Relaxed structures from a DFT study of Al on In's site at the In core of the 90° Shockley partial in InP (F-43m)

They can include metastable forms and reference structures, such as a clean host or a free molecule. Learned potentials proposed many of the starting structures, and made any amorphous part.

The defect in the dipole's cell (AlIn287P288, charge +3, net moment 1 μB), relaxed in r2SCAN:
576
Lattice="20.4103 -20.5032 0.021 22.9027 20.5032 -0.0398 0 0 16.707" pbc="T T T"
P 11.421 -10.677 0.016
In 21.09 -9.822 0.005
P 21.139 -7.263 0.011
P 28.306 -7.264 0.009
In 8.963 -6.389 0.006
In 16.336 -6.401 0.003
In 23.548 -6.398 0.009
In 30.705 -6.424 0.03
P 30.783 -3.861 0.015
P 37.698 -3.925 -0.003
P 16.479 -3.84 0.004
P 23.692 -3.838 0.008
In 18.93 -2.987 0.011
In 26.1 -2.96 -0.001
P 19.315 -0.446 0.012
In 21.738 0.441 -0.009
P 36.885 2.935 -0.013
P 22.063 2.986 0.001
P 15.022 3.11 0.015
In 17.403 3.916 0.017
In 24.487 3.862 -0.006
P 24.599 6.418 -0.002
P 31.885 6.353 0.035
P 17.448 6.452 0.018
In 34.308 7.24 -0.013
In 12.676 7.285 -0.003
In 19.844 7.29 0.004
In 27.021 7.26 0
P 12.656 9.813 -0.003
P 19.846 9.838 0.008
P 27.057 9.824 -0.009
In 15.054 10.643 0.042
In 22.243 10.694 -0.009
In 29.476 10.673 0.001
P 29.451 13.245 -0.025
P 22.189 13.253 -0.019
In 17.398 14.032 -0.002
In 24.592 14.098 -0.028
In 31.867 3.773 0.111
P 15.011 13.186 0.094
In 14.588 0.601 0.241
In 33.187 -3.084 0.291
P 33.936 -0.613 0.9
In 12.082 0.635 1.465
P 36.011 -0.627 1.735
P 12.749 -3.711 1.949
In 12.673 -6.309 2.037
P 30.044 -0.498 2.011
In 25.374 0.443 2
In 40.867 0.451 2.016
P 11.45 3.058 2.029
In 6.755 3.914 2.03
In 9.073 7.302 2.039
P 20.847 16.645 2.05
In 23.232 17.509 2.035
P 22.877 20.06 2.005
P 17.636 -17.505 2.077
In 20.043 -16.645 2.077
P 19.918 -14.093 2.084
P 27.096 -14.054 2.07
In 15.03 -13.268 2.092
In 22.319 -13.235 2.083
P 15.038 -10.686 2.092
P 22.289 -10.682 2.089
P 29.456 -10.67 2.085
In 31.866 -9.882 2.1
In 10.216 -9.784 2.107
In 17.464 -9.826 2.095
In 24.686 -9.816 2.09
P 31.848 -7.351 2.101
P 17.517 -7.256 2.105
P 24.722 -7.265 2.094
P 10.237 -7.19 2.091
In 19.945 -6.406 2.101
In 27.121 -6.418 2.092
P 27.225 -3.863 2.084
P 5.233 -3.827 2.087
P 20.094 -3.844 2.11
In 36.517 -3.139 2.101
In 7.653 -2.955 2.111
In 22.523 -2.97 2.092
In 29.622 -3.038 2.099
In 15.285 -2.948 2.078
P 7.28 -0.394 2.134
P 22.924 -0.428 2.07
In 4.797 0.439 2.074
In 18.259 0.432 2.144
P 4.409 2.978 2.054
P 18.506 2.983 2.105
P 25.703 2.989 2.07
In 35.546 3.716 2.074
In 28.161 3.818 2.075
In 20.907 3.857 2.098
In 13.813 3.977 2.066
P 35.511 6.313 2.063
P 21.006 6.412 2.095
P 28.242 6.387 2.081
P 13.855 6.498 2.099
In 30.676 7.227 2.128
In 16.265 7.283 2.108
In 23.409 7.279 2.089
P 16.254 9.821 2.125
P 23.439 9.838 2.083
P 30.707 9.812 2.089
In 18.647 10.671 2.099
In 25.85 10.69 2.078
P 18.592 13.221 2.095
P 25.816 13.255 2.064
In 20.978 14.088 2.073
In 28.23 14.107 2.066
In 34.23 -6.53 2.229
P 15.87 -0.451 2.179
P 33.035 2.881 2.249
P 34.168 -3.994 2.414
In 32.35 0.414 2.65
P 12.187 -0.413 3.866
P 39.578 -0.436 4.032
In 28.82 0.425 4.044
In 37.091 0.429 3.98
In 11.6 -2.921 4.101
P 3.569 -0.455 4.115
P 26.43 -0.441 4.141
In 1.149 0.437 4.119
P 14.918 2.983 4.139
P 36.858 2.971 4.141
P 7.926 3.126 4.136
In 39.295 3.843 4.119
In 10.309 3.986 4.11
P 10.271 6.508 4.131
P 29.504 13.295 4.148
In 24.579 14.085 4.149
P 24.446 16.645 4.128
In 19.643 17.528 4.125
P 21.239 -17.519 4.164
In 23.626 -16.648 4.162
P 16.279 -14.1 4.175
P 23.513 -14.101 4.17
In 18.698 -13.244 4.172
In 25.898 -13.233 4.169
P 11.423 -10.689 4.187
P 18.679 -10.684 4.178
P 25.859 -10.691 4.178
In 28.252 -9.858 4.175
In 13.834 -9.776 4.171
In 21.092 -9.829 4.178
P 21.139 -7.271 4.184
P 28.251 -7.323 4.182
P 13.861 -7.184 4.156
In 30.663 -6.584 4.195
In 16.314 -6.375 4.192
In 23.546 -6.404 4.182
In 9.024 -6.288 4.181
P 30.641 -4.065 4.171
P 37.709 -3.899 4.201
P 16.429 -3.808 4.209
P 23.682 -3.848 4.18
P 9.052 -3.671 4.172
In 3.943 -3.005 4.163
In 18.901 -2.972 4.195
In 26.09 -2.988 4.172
In 14.648 0.427 4.228
In 21.78 0.436 4.194
P 29.354 2.943 4.186
P 22.083 2.985 4.18
In 17.323 3.841 4.182
In 24.505 3.853 4.163
P 31.88 6.345 4.239
P 17.411 6.395 4.194
P 24.614 6.415 4.169
In 34.31 7.225 4.157
In 12.672 7.316 4.184
In 19.812 7.254 4.182
In 27.034 7.27 4.166
P 12.65 9.845 4.185
P 19.832 9.808 4.182
P 27.078 9.841 4.162
In 15.062 10.63 4.22
In 22.228 10.676 4.171
In 29.499 10.708 4.169
P 22.179 13.234 4.16
In 17.401 14.05 4.189
P 19.34 -0.437 4.263
In 8.28 0.62 4.267
In 31.85 3.765 4.331
P 15.032 13.164 4.27
In 32.926 -3.119 4.493
P 32.248 -0.633 5.13
In 10.966 0.636 5.808
P 30.169 -0.632 5.954
P 36.13 -0.499 6.127
In 40.818 0.436 6.124
P 22.853 20.066 6.149
P 17.609 -17.515 6.25
P 5.208 -3.858 6.242
In 29.584 -3.125 6.246
In 7.624 -2.982 6.234
P 7.061 -0.458 6.227
In 4.659 0.443 6.216
P 4.397 2.989 6.231
P 11.436 3.09 6.197
In 28.125 3.847 6.248
In 6.753 3.911 6.247
In 13.857 3.886 6.246
P 35.561 6.402 6.248
In 9.068 7.31 6.226
In 25.846 10.672 6.25
P 25.804 13.236 6.236
In 20.974 14.092 6.244
In 28.217 14.081 6.23
P 20.837 16.651 6.217
In 23.222 17.514 6.21
In 20.022 -16.656 6.25
P 19.907 -14.101 6.262
P 27.094 -14.056 6.266
In 15.071 -13.218 6.265
In 22.311 -13.244 6.261
P 22.282 -10.69 6.269
P 29.455 -10.66 6.267
P 15.05 -10.647 6.261
In 31.861 -9.858 6.297
In 10.217 -9.793 6.274
In 17.479 -9.815 6.266
In 24.679 -9.827 6.267
P 17.527 -7.253 6.269
P 24.71 -7.277 6.273
P 31.849 -7.325 6.306
P 10.233 -7.2 6.266
In 27.113 -6.451 6.277
In 19.954 -6.405 6.273
In 12.667 -6.318 6.267
P 27.191 -3.899 6.272
P 20.098 -3.848 6.276
P 12.731 -3.72 6.273
In 22.525 -2.978 6.272
In 36.511 -3.045 6.273
In 15.242 -2.925 6.314
P 22.924 -0.438 6.287
In 18.091 0.435 6.326
In 25.341 0.456 6.26
P 18.479 2.974 6.272
P 25.683 2.998 6.263
In 20.893 3.841 6.262
In 35.643 3.841 6.272
P 13.842 6.429 6.256
P 20.999 6.4 6.267
P 28.23 6.407 6.263
In 16.244 7.261 6.283
In 23.406 7.263 6.256
In 30.662 7.251 6.304
P 16.246 9.803 6.306
P 23.434 9.824 6.257
P 30.701 9.826 6.264
In 18.642 10.653 6.27
P 18.596 13.202 6.267
In 34.242 -6.519 6.373
P 15.605 -0.379 6.438
P 33.223 2.939 6.429
P 34.194 -3.978 6.488
In 33.848 0.464 6.818
P 10.537 -0.457 8.088
In 29.122 0.433 8.196
In 37.367 0.403 8.161
P 21.229 -17.521 8.338
In 23.615 -16.647 8.338
P 23.519 -14.096 8.349
In 25.898 -13.199 8.346
P 13.881 -7.208 8.348
P 8.862 -3.841 8.34
In 3.957 -3.013 8.333
In 11.28 -2.943 8.272
P 3.535 -0.464 8.309
P 39.759 -0.453 8.263
P 26.631 -0.434 8.27
In 1.098 0.429 8.302
In 8.173 0.459 8.308
P 36.885 2.935 8.34
P 7.943 3.006 8.308
P 29.39 2.973 8.314
In 24.482 3.858 8.349
In 39.295 3.854 8.314
In 10.282 3.965 8.281
P 10.261 6.486 8.31
In 34.309 7.241 8.341
In 12.671 7.282 8.337
P 12.655 9.812 8.348
P 27.051 9.816 8.344
In 22.238 10.688 8.345
P 22.181 13.246 8.335
P 29.44 13.23 8.328
In 24.584 14.09 8.323
P 24.452 16.65 8.3
In 19.643 17.494 8.314
P 16.283 -14.09 8.354
In 18.7 -13.237 8.353
P 11.42 -10.676 8.369
P 18.677 -10.677 8.358
P 25.881 -10.656 8.356
In 13.838 -9.791 8.358
In 21.09 -9.822 8.357
In 28.284 -9.821 8.363
P 21.139 -7.264 8.364
P 28.308 -7.27 8.367
In 8.952 -6.409 8.354
In 16.331 -6.397 8.362
In 23.548 -6.399 8.362
In 30.705 -6.426 8.385
P 30.784 -3.863 8.369
P 37.698 -3.925 8.35
P 16.468 -3.836 8.367
P 23.693 -3.84 8.361
In 18.922 -2.987 8.369
In 26.101 -2.962 8.352
P 19.298 -0.446 8.386
In 21.726 0.438 8.354
P 22.058 2.983 8.358
P 15.005 3.096 8.357
In 17.389 3.905 8.365
P 17.441 6.443 8.37
P 24.595 6.413 8.352
P 31.885 6.354 8.389
In 19.838 7.283 8.357
In 27.017 7.254 8.354
P 19.841 9.831 8.362
In 15.052 10.643 8.393
In 29.471 10.662 8.354
P 15.01 13.186 8.447
In 17.398 14.032 8.351
In 31.868 3.773 8.464
In 33.188 -3.084 8.645
In 14.563 0.589 8.598
P 33.939 -0.613 9.254
In 12.045 0.665 9.818
P 36.014 -0.629 10.089
P 12.722 -3.663 10.341
P 11.452 3.091 10.339
P 17.633 -17.508 10.431
In 20.037 -16.646 10.431
P 19.917 -14.095 10.438
P 27.093 -14.059 10.428
In 15.03 -13.269 10.444
In 22.316 -13.235 10.435
P 15.038 -10.686 10.443
P 22.289 -10.683 10.442
In 17.465 -9.827 10.448
In 24.685 -9.817 10.444
P 24.723 -7.266 10.447
P 10.236 -7.19 10.443
In 27.122 -6.42 10.447
In 12.662 -6.275 10.408
P 5.203 -3.854 10.438
P 27.227 -3.864 10.438
In 22.523 -2.972 10.445
In 15.27 -2.948 10.441
P 7.123 -0.476 10.41
P 30.046 -0.499 10.364
P 22.925 -0.43 10.425
In 4.664 0.432 10.394
In 25.374 0.443 10.353
In 40.861 0.448 10.375
P 4.399 2.98 10.408
P 25.703 2.988 10.423
In 35.547 3.715 10.428
In 28.161 3.818 10.428
In 6.748 3.913 10.358
In 13.82 3.993 10.404
P 35.511 6.313 10.417
P 20.999 6.406 10.449
P 28.242 6.385 10.435
P 13.851 6.509 10.445
In 9.079 7.277 10.414
In 23.403 7.272 10.443
P 23.431 9.83 10.437
P 30.707 9.811 10.443
In 25.842 10.678 10.431
P 18.59 13.22 10.449
P 25.801 13.241 10.417
In 20.975 14.086 10.427
In 28.215 14.083 10.417
P 20.843 16.643 10.404
In 23.227 17.507 10.389
P 22.87 20.058 10.368
P 29.458 -10.69 10.451
In 31.864 -9.889 10.453
In 10.218 -9.785 10.461
P 31.847 -7.357 10.455
P 17.518 -7.258 10.458
In 19.946 -6.408 10.453
P 20.095 -3.847 10.462
In 36.517 -3.141 10.454
In 7.63 -3.027 10.459
In 29.623 -3.038 10.452
In 18.221 0.431 10.514
P 18.492 2.979 10.459
In 20.896 3.851 10.452
In 30.677 7.226 10.482
In 16.264 7.286 10.458
P 16.252 9.823 10.477
In 18.645 10.671 10.452
In 34.228 -6.533 10.582
P 15.815 -0.444 10.566
P 33.036 2.881 10.602
P 34.168 -3.997 10.768
In 32.352 0.414 11.004
In 37.091 0.427 12.336
P 39.579 -0.437 12.394
P 11.968 -0.272 12.395
In 28.822 0.425 12.396
P 21.235 -17.521 12.52
In 23.619 -16.647 12.519
P 16.279 -14.103 12.526
P 23.508 -14.102 12.526
In 18.697 -13.246 12.525
In 25.891 -13.233 12.522
P 11.423 -10.688 12.542
P 18.679 -10.687 12.531
P 25.858 -10.692 12.532
In 28.253 -9.863 12.532
In 13.834 -9.777 12.521
In 21.091 -9.83 12.531
P 21.141 -7.273 12.536
P 28.251 -7.328 12.537
P 13.864 -7.185 12.504
In 30.663 -6.587 12.548
In 16.318 -6.377 12.545
In 23.546 -6.404 12.534
In 9.023 -6.299 12.533
P 30.641 -4.067 12.525
P 23.684 -3.849 12.532
P 9.048 -3.679 12.521
In 3.936 -3.014 12.519
In 18.904 -2.975 12.547
In 26.091 -2.987 12.524
In 11.576 -2.846 12.496
P 3.554 -0.461 12.496
P 26.433 -0.44 12.492
In 1.135 0.434 12.488
In 21.777 0.435 12.544
In 7.85 0.661 12.49
P 29.354 2.943 12.539
P 14.901 2.998 12.491
P 22.08 2.983 12.531
P 36.857 2.97 12.496
P 7.938 3.139 12.49
In 17.318 3.841 12.537
In 39.294 3.84 12.473
In 10.368 3.896 12.464
In 24.503 3.852 12.516
P 10.273 6.432 12.504
P 17.406 6.395 12.547
P 24.612 6.414 12.522
In 34.31 7.225 12.511
In 12.661 7.301 12.536
In 19.808 7.252 12.536
In 27.033 7.268 12.52
P 12.642 9.831 12.54
P 19.829 9.806 12.536
P 27.076 9.839 12.515
In 22.226 10.673 12.526
In 29.498 10.706 12.523
P 22.176 13.232 12.515
P 29.501 13.292 12.501
In 17.397 14.046 12.543
In 24.576 14.081 12.504
P 24.44 16.641 12.483
In 19.642 17.526 12.48
P 37.708 -3.902 12.556
P 16.433 -3.811 12.56
P 19.335 -0.44 12.613
In 14.566 0.452 12.593
P 31.88 6.345 12.594
In 15.055 10.621 12.573
P 15.028 13.157 12.624
In 31.85 3.766 12.685
In 32.926 -3.121 12.847
P 32.249 -0.634 13.483
P 30.17 -0.632 14.306
Al 11.399 0.684 14.435
P 36.128 -0.501 14.482
In 40.822 0.436 14.487
P 22.86 20.067 14.525
P 17.61 -17.516 14.605
In 20.022 -16.656 14.608
P 19.906 -14.102 14.617
P 27.094 -14.05 14.617
In 15.072 -13.223 14.616
In 22.308 -13.244 14.618
P 15.053 -10.654 14.608
P 22.28 -10.69 14.623
P 29.458 -10.676 14.62
In 10.217 -9.791 14.63
In 17.481 -9.819 14.619
In 24.676 -9.826 14.62
P 17.532 -7.257 14.619
P 24.709 -7.276 14.626
P 10.234 -7.196 14.623
In 19.957 -6.407 14.624
In 27.11 -6.447 14.627
In 12.672 -6.325 14.612
P 20.104 -3.851 14.625
P 27.19 -3.896 14.624
P 5.213 -3.849 14.599
P 12.747 -3.728 14.609
In 29.583 -3.125 14.598
In 7.636 -3.004 14.579
In 22.529 -2.979 14.623
In 36.51 -3.047 14.627
P 7.13 -0.452 14.598
P 22.931 -0.439 14.633
In 4.677 0.436 14.587
In 25.345 0.457 14.61
P 4.405 2.984 14.582
P 11.463 2.993 14.589
P 18.477 2.977 14.625
P 25.684 3 14.615
In 20.893 3.842 14.614
In 28.126 3.849 14.601
In 35.642 3.84 14.626
In 6.75 3.923 14.617
In 13.879 3.9 14.615
P 13.836 6.434 14.614
P 21 6.401 14.621
P 28.231 6.409 14.617
P 35.56 6.401 14.601
In 9.077 7.291 14.583
In 16.245 7.26 14.638
In 23.407 7.265 14.61
P 23.436 9.826 14.61
P 30.701 9.829 14.619
In 18.641 10.652 14.624
In 25.848 10.675 14.603
P 18.596 13.202 14.621
P 25.808 13.24 14.59
In 20.974 14.092 14.599
In 28.221 14.087 14.585
P 20.839 16.651 14.572
In 23.224 17.515 14.568
In 31.86 -9.862 14.652
P 31.848 -7.329 14.66
In 34.241 -6.522 14.727
In 15.253 -2.923 14.663
In 18.086 0.438 14.671
In 30.663 7.253 14.658
P 16.244 9.802 14.66
P 34.193 -3.981 14.842
P 15.594 -0.371 14.773
P 33.222 2.939 14.782
In 33.846 0.463 15.172
P 10.625 -0.432 16.332
In 29.122 0.434 16.55
In 37.365 0.404 16.515
In 11.311 -2.956 16.603
P 39.755 -0.453 16.619
P 26.631 -0.433 16.623
P 21.238 -17.521 16.692
In 23.625 -16.651 16.697
P 16.282 -14.09 16.709
P 23.52 -14.098 16.702
In 18.7 -13.237 16.709
In 25.896 -13.196 16.702
P 18.677 -10.676 16.712
P 25.88 -10.654 16.707
In 13.843 -9.805 16.705
In 28.282 -9.813 16.706
P 13.892 -7.226 16.685
P 8.88 -3.813 16.7
In 3.971 -3 16.697
P 3.596 -0.446 16.701
In 1.139 0.431 16.665
In 8.256 0.502 16.675
P 7.957 3.033 16.666
P 29.389 2.973 16.667
In 10.312 3.945 16.678
In 39.295 3.854 16.669
P 10.275 6.468 16.663
P 24.465 16.66 16.655
In 19.643 17.494 16.668
